DFT results

Calculations on CdAs4 in P21/c with r2SCAN yield a D(E) averaged from about 0.4 eV below to about 0.4 eV above EF of 0.066 states/eV per atom. Calculations on a Sb-on-Ta substitution (SbTa) (next to 6 C) in TaNbCN in P3m1 (substitution level 1/12) with r2SCAN yield a D(E) averaged from about 0.4 eV below to about 0.4 eV above EF of 0.363 states/eV per atom. With r2SCAN, we obtain for a neutral Ni-on-Cu antisite (NiCu) in NiCu2In in P4/mmm (32 atoms/cell) a D(E) averaged from about 0.4 eV below to about 0.4 eV above EF of 0.435 states/eV per atom. With HSE06, we obtain for a neutral Sn monovacancy (VSn) in Zr5Zn2Sn in Fmmm (32 atoms/cell) a D(E) averaged from about 0.4 eV below to about 0.4 eV above EF of 1.000 states/eV per atom. Calculations on a neutral Pt-on-Hf antisite (PtHf) in Mg2HfPt3 in P-3m1 (36 atoms/cell) with vdW-DF-C09 yield a D(E) averaged from about 0.4 eV below to about 0.4 eV above EF of 0.445 states/eV per atom. With HSE06, we obtain for a neutral Pt-on-Rh antisite (PtRh) in Rh2PtSn in P4/mmm (32 atoms/cell) a D(E) averaged from about 0.4 eV below to about 0.4 eV above EF of 0.495 states/eV per atom. With HSEsol, we obtain for VPd2Ag in P4/mmm a D(E) averaged from about 0.4 eV below to about 0.4 eV above EF of 0.603 states/eV per atom. With rev-vdW-DF2, we obtain for a Cd-on-Cu substitution (CdCu) (site 1 of 2) in Cu3AsS3Se in Cm (substitution level 1/12) a D(E) averaged from about 0.4 eV below to about 0.4 eV above EF of 0.296 states/eV per atom. With HSE06, we obtain for Mg8ScPt6 in R-3 a D(E) averaged from about 0.4 eV below to about 0.4 eV above EF of 0.325 states/eV per atom. With PBEsol, we obtain for Ir12Co2Ni in I4/m a D(E) averaged from about 0.4 eV below to about 0.4 eV above EF of 1.129 states/eV per atom, a spin polarisation near the Fermi level of -1.85 %, a largest local magnetic moment (spin contribution) of 1.155 Bohr magnetons and a mixing energy relative to Ir4Ni and Ir4Co in the I4/m structure of -0.180 meV atom⁻¹. Calculations on IrGe4 in P3121 with LDA yield a D(E) averaged from about 0.4 eV below to about 0.4 eV above EF of 0.241 states/eV per atom. With r2SCAN, we obtain for an Ag-on-Rh substitution (AgRh) in YRhBi2 in C2/m (substitution level 1/8) (remark: doubtful: the cells may differ in a second way, such as a distortion that only some of them made, so their differences needn't come from the stated change) a D(E) averaged from about 0.4 eV below to about 0.4 eV above EF of 0.503 states/eV per atom. With HISS, we obtain for a neutral In monovacancy (VIn) in Ni4CuIn in F-43m (24 atoms/cell) (remark: not the ground state; doubtful) a D(E) averaged from about 0.4 eV below to about 0.4 eV above EF of 0.579 states/eV per atom. Calculations on Ga substituting for Au (6-fold site) in Au3Sb2 in P21/c (1 in 18) with PBEsol yield a D(E) averaged from about 0.4 eV below to about 0.4 eV above EF of 0.356 states/eV per atom. With HSE06, we obtain for a neutral U monovacancy (VU) in AuCu3-type UPb3 (32 atoms/cell) (remark: not the ground state) a D(E) averaged from about 0.4 eV below to about 0.4 eV above EF of 0.567 states/eV per atom, a spin polarisation near the Fermi level of 15.08 %, a total spin magnetic moment of the cell of 18.98 Bohr magnetons and a largest local magnetic moment (spin contribution) of 2.732 Bohr magnetons. With BEEF-vdW, we obtain for a Cd-on-Ca substitution (CdCa) in antiperovskite Ca3TlN (substitution level 1/24) (remark: doubtful) a D(E) averaged from about 0.4 eV below to about 0.4 eV above EF of 0.650 states/eV per atom. With HSE06, we obtain for a Sb-on-Si substitution (SbSi) in Y3Ag3Si2Ge in P31m (substitution level 1/6) a D(E) averaged from about 0.4 eV below to about 0.4 eV above EF of 0.152 states/eV per atom. Calculations on a neutral Rh-on-Al antisite in Hf3Rh2PdAl3 in P31m (27-atom cell) with r2SCAN yield a D(E) averaged from about 0.4 eV below to about 0.4 eV above EF of 0.538 states/eV per atom. With PBEsol, we obtain for BaMo2O6 in P-31m a D(E) averaged from about 0.4 eV below to about 0.4 eV above EF of 0.460 states/eV per atom, a spin polarisation near the Fermi level of 51.30 % and a largest local magnetic moment (spin contribution) of 0.871 Bohr magnetons. With PBEsol, we obtain for NbBC in P-6m2 a D(E) averaged from about 0.4 eV below to about 0.4 eV above EF of 0.360 states/eV per atom, a GH of 164.9 GPa, a VRH Young's modulus of 418.4 GPa, a highest Γ-point phonon frequency of the simulation cell of 869.1 cm-1, an isotropic Poisson ratio (VRH) of 0.268 and a longitudinal wave speed cL in a polycrystal of 8.583 km s⁻¹. With r2SCAN, we obtain for a neutral Cu-on-Ni antisite (CuNi) in NiAu4Cu3 in Pmmm (32 atoms/cell) a D(E) averaged from about 0.4 eV below to about 0.4 eV above EF of 0.392 states/eV per atom. With optB88-vdW, we obtain for a Pb-on-Ge substitution (PbGe) (site 3 of 3) in Rh4Ge3Si in Pm (substitution level 1/12) a D(E) averaged from about 0.4 eV below to about 0.4 eV above EF of 0.444 states/eV per atom. Calculations on a neutral Au-on-Zn antisite (AuZn) in Zr3RhNiAuZn3 in P3 (27 atoms/cell) with HSE06 yield a D(E) averaged from about 0.4 eV below to about 0.4 eV above EF of 0.534 states/eV per atom. With PBEsol, we obtain for a Pd-on-Co substitution (PdCo) in full-Heusler HfCo2Sn (substitution level 1/16) a D(E) averaged from about 0.4 eV below to about 0.4 eV above EF of 0.588 states/eV per atom, a spin polarisation near the Fermi level of -19.26 %, a total spin magnetic moment of the cell of 14.03 Bohr magnetons and a largest local magnetic moment (spin contribution) of 1.058 Bohr magnetons. Calculations on a B-on-C substitution (BC) in Sn2Si7C in R3m (substitution level 1/4) with r2SCAN yield a D(E) averaged from about 0.4 eV below to about 0.4 eV above EF of 0.074 states/eV per atom. With r²SCAN+rVV10, we obtain for WCo4Rh4 in Cm a D(E) averaged from about 0.4 eV below to about 0.4 eV above EF of 0.914 states/eV per atom, a spin polarisation near the Fermi level of -48.05 % and a largest local magnetic moment (spin contribution) of 2.044 Bohr magnetons. Calculations on a neutral Hf monovacancy (VHf) (3-fold site) in Hf3C2Sb in P63/mmc (48 atoms/cell) with optB88-vdW yield a D(E) averaged from about 0.4 eV below to about 0.4 eV above EF of 0.335 states/eV per atom. With LDA, we obtain for TiAl7 in Fm-3m a D(E) averaged from about 0.4 eV below to about 0.4 eV above EF of 0.615 states/eV per atom. Calculations on a neutral Ir-on-Mg antisite (IrMg) (next to 3 Ir and 5 Rh) in Mg4IrRh3 in R-3m (32 atoms/cell) with optB86b-vdW yield a D(E) averaged from about 0.4 eV below to about 0.4 eV above EF of 0.719 states/eV per atom. Calculations on ScAg2In in Fm-3m with PBEsol yield a D(E) averaged from about 0.4 eV below to about 0.4 eV above EF of 0.388 states/eV per atom. With HSE06, we obtain for Pt substituting for Co (next to 7 Si and 1 V) in VCo2Si3 in R3m (1 in 8) a D(E) averaged from about 0.4 eV below to about 0.4 eV above EF of 0.201 states/eV per atom. With r2SCAN, we obtain for a K-on-Ba substitution (KBa) in BaIrGa6 in P4/mmm (substitution level 1/4) a D(E) averaged from about 0.4 eV below to about 0.4 eV above EF of 0.375 states/eV per atom.